1. the reaction CHC* → CH* + C* on Ir(100): harmonic transition-state theory on optB88-vdW//rev-vdW-DF2 (remark: the same calculation in rev-vdW-DF2 missed its lab check on barriers) lg(k<sub>fwd</sub>/s⁻¹) at 200 °C -1.4, lg(k<sub>fwd</sub>/s⁻¹) at 300 °C 1.1, lg(k<sub>fwd</sub>/s⁻¹) at 400 °C 2.9, base-10 logarithm of the per-site reverse rate constant in s⁻¹ at 300 °C and unit coverages -3.5
2. surface reaction CHCHCH* → C<sub>2</sub>H<sub>2</sub>* + CH* on C54 TiSi<sub>2</sub>(131) (Si/Ti termination, a < b < c setting): harmonic transition-state theory on optB88-vdW//rev-vdW-DF2 (remark: the same calculation in rev-vdW-DF2 missed its lab check on barriers; a much lower path may exist) lg(k<sub>fwd</sub>/s⁻¹) at 200 °C 0.5, lg(k<sub>fwd</sub>/s⁻¹) at 300 °C 2.7, lg(k<sub>fwd</sub>/s⁻¹) at 400 °C 4.3, base-10 logarithm of the per-site reverse rate constant in s⁻¹ at 300 °C and unit coverages 1.6
3. the reaction RuH2(PF3)4* → RuH2(PF3)3* + PF3* on Al-terminated RuAl(100) precovered with 4.3 C2H5 per nm², 1.61 nm² cell: harmonic transition-state theory on r2SCAN+rVV10//rev-vdW-DF2 (remark: the same calculation in rev-vdW-DF2 missed its lab check on clean surfaces' barriers; an adsorbed state may be short-lived; only a state on top of the layer, and a chemisorbed one may have been missed; the barrier may be too high, as the path starts above the reactants' lowest state; may be too fast, as any rise to the separated fragments isn't counted) lg(k<sub>fwd</sub>/s⁻¹) at 200 °C -2.5, lg(k<sub>fwd</sub>/s⁻¹) at 300 °C 0.1, lg(k<sub>fwd</sub>/s⁻¹) at 400 °C 1.9
4. CH<sub>3</sub>CH* → CH<sub>2</sub>CH* + H* on the Al-terminated Ni<sub>2</sub>Al<sub>3</sub>(10-11) surface: harmonic transition-state theory on rev-vdW-DF2 (remark: this method missed its lab check on barriers) lg(k<sub>fwd</sub>/s⁻¹) at 200 °C 2.9, lg(k<sub>fwd</sub>/s⁻¹) at 300 °C 4.7, lg(k<sub>fwd</sub>/s⁻¹) at 400 °C 5.9, base-10 logarithm of the per-site reverse rate constant in s⁻¹ at 300 °C and unit coverages 5.1
5. the reaction Al(CH3)2Cl* → Al(CH3)Cl* + CH3* on Al/Ni-terminated NiAl(110) precovered with 7.5 CH3 per nm², 0.94 nm² cell: harmonic transition-state theory on rev-vdW-DF2 (remark: this method missed its lab check on clean surfaces' barriers; an adsorbed state may be short-lived; the layer has a lower arrangement that the search missed; the barrier may be far too high, as the path may not begin at the reactant's lowest pose; the saddle has no imaginary mode on a rigid slab; the layer rearranges into a higher form than its reference, and a lower one may exist; may be too fast, as any rise to the separated fragments isn't counted) lg(k<sub>fwd</sub>/s⁻¹) at 200 °C -1.8, lg(k<sub>fwd</sub>/s⁻¹) at 300 °C 0.2, lg(k<sub>fwd</sub>/s⁻¹) at 400 °C 1.6
6. elementary step cyclo[CCHCH<sub>2</sub>CHCHCHCHCH]* + O* -> cyclo[CCCH<sub>2</sub>CHCHCHCHCH]* + OH* on the Rh(100) surface: harmonic transition-state theory on RPBE//rev-vdW-DF2 log₁₀(k<sub>1</sub>/s⁻¹), forward step, per site with θ = 1 for each adsorbed reactant, T = 200 °C 1.9, log₁₀(k<sub>1</sub>/s⁻¹), forward step, per site with θ = 1 for each adsorbed reactant, T = 300 °C 3.7, log₁₀(k<sub>1</sub>/s⁻¹), forward step, per site with θ = 1 for each adsorbed reactant, T = 400 °C 5.0, base-10 logarithm of the per-site reverse rate constant in s⁻¹ at 300 °C and unit coverages 2.1
7. the reaction CNH2* → CNH* + H* on Pt(111): harmonic transition-state theory on r2SCAN+rVV10//rev-vdW-DF2 (remark: the same calculation in rev-vdW-DF2 missed its lab check on barriers) lg(k<sub>fwd</sub>/s⁻¹) at 200 °C -0.7, lg(k<sub>fwd</sub>/s⁻¹) at 300 °C 1.6, lg(k<sub>fwd</sub>/s⁻¹) at 400 °C 3.2, base-10 logarithm of the per-site reverse rate constant in s⁻¹ at 300 °C and unit coverages 4.8
8. CH<sub>3</sub>CH(CH<sub>3</sub>)NH<sub>2</sub>* → CH<sub>3</sub>CH(CH<sub>3</sub>)NH* + H* on Co/Si-terminated CoSi<sub>2</sub>(110): harmonic transition-state theory on optB88-vdW//rev-vdW-DF2 (remark: the same calculation in rev-vdW-DF2 missed its lab check on barriers) lg(k<sub>fwd</sub>/s⁻¹) at 200 °C 4.7, lg(k<sub>fwd</sub>/s⁻¹) at 300 °C 6.2, lg(k<sub>fwd</sub>/s⁻¹) at 400 °C 7.2, base-10 logarithm of the per-site reverse rate constant in s⁻¹ at 300 °C and unit coverages 2.0, log10 of the fraction of gas-phase collisions with the surface that lead to reaction at 300 °C -0.2
9. reaction SiH3CH3* → CH3* + SiH3* on Ni/Si-terminated NiSi(111) precovered with 1.9 Me-amd per nm², 1.54 nm² cell, Me-amd: N,N'-dimethylacetamidinate: harmonic transition-state theory on RPBE//rev-vdW-DF2 (remark: the barrier may be too high, as the path starts above the reactants' lowest state; the layer rearranges into a higher form than its reference, and a lower one may exist; the search may have missed a lower arrangement of the layer; only an estimate, as no saddle converged; the reactant is unbound in this method, so this means little) lg(k<sub>fwd</sub>/s⁻¹) at 200 °C -6.1, lg(k<sub>fwd</sub>/s⁻¹) at 300 °C -3.1, lg(k<sub>fwd</sub>/s⁻¹) at 400 °C -1.0
10. the reaction Al(N(CH3)3)* → Al* + N(CH3)3* on Al-terminated D023-ZrAl3(110): harmonic transition-state theory on rev-vdW-DF2 (remark: this method missed its lab check on barriers) lg(k<sub>fwd</sub>/s⁻¹) at 200 °C 9.4, lg(k<sub>fwd</sub>/s⁻¹) at 300 °C 10.1, lg(k<sub>fwd</sub>/s⁻¹) at 400 °C 10.6, base-10 logarithm of the per-site reverse rate constant in s⁻¹ at 300 °C and unit coverages 7.3
11. the reaction Mo(N(CH3)2)4* → Mo(N(CH3)2)3* + N(CH3)2* on Si-terminated tetragonal MoSi2(112) precovered with 4.8 H per nm², 1.65 nm² cell: harmonic transition-state theory on RPBE//rev-vdW-DF2 (remark: the saddle has no imaginary mode on a rigid slab; the surface itself rearranges; may be too fast, as any rise to the separated fragments isn't counted) lg(k<sub>fwd</sub>/s⁻¹) at 200 °C 9.8, lg(k<sub>fwd</sub>/s⁻¹) at 300 °C 10.5, lg(k<sub>fwd</sub>/s⁻¹) at 400 °C 10.9
12. reaction Ni(CH2CHCH2)(Cp)* → Ni(CH2CHCH2)* + (Cp)* on Ni-terminated δ-Ni2Si(100) (axes b < a < c) precovered with 3.8 Cl per nm², simulation cell of 1.05 nm² in the surface plane: harmonic transition-state theory on optB88-vdW//rev-vdW-DF2 (remark: the same calculation in rev-vdW-DF2 missed its lab check on clean surfaces' barriers; the layer rearranges into a higher form than its reference, and a lower one may exist; close to its periodic image, so may depend on the cell's size; DFT didn't follow the whole path; may be too fast, as any rise to the separated fragments isn't counted) lg(k<sub>fwd</sub>/s⁻¹) at 200 °C 8.8, lg(k<sub>fwd</sub>/s⁻¹) at 300 °C 9.6, lg(k<sub>fwd</sub>/s⁻¹) at 400 °C 10.2, log10(s<sub>r</sub>) at 300 °C, with s<sub>r</sub> the reactive sticking coefficient without blocking by the layer 0.0